Formula  Symmetry  Case  Theory  Share of the lattice thermal conductivity that is tunnelling between modes at 300 K by the Boltzmann equation in r2SCAN, with one element's mass changed [%]  Share of the heat-carrying phonons' scattering that is by four-phonon collisions at 300 K by the Boltzmann equation in r2SCAN, with one element's mass changed [%]  Free path beyond which half of the heat is carried at 300 K by the Boltzmann equation in r2SCAN, with one element's mass changed [nm]  Lattice thermal conductivity along a at 300 K by the Boltzmann equation in r2SCAN, with one element's mass changed [W/(m K)]  Lattice thermal conductivity along b at 300 K by the Boltzmann equation in r2SCAN, with one element's mass changed [W/(m K)]  Lattice thermal conductivity along c at 300 K by the Boltzmann equation in r2SCAN, with one element's mass changed [W/(m K)]
chalcopyrite ZnSnP2  I-42d  temperature: 300, mass of: Zn, mass: 183.7  Boltzmann equation in r²SCAN, with Zn's mass set to 183.7  0.66  8.7  337.7  16.60  16.60  18.48